Within DFT (r2SCAN), the Rh_Cu + C_i defect complex in Cu (space group Fm-3m, #225) (108-site supercell, 1.87 Å apart, sharing 4 host neighbours, C beside 5 Cu) (remark: not checked against measurements) is found to have a binding energy (positive if they attract) of 0.514 eV.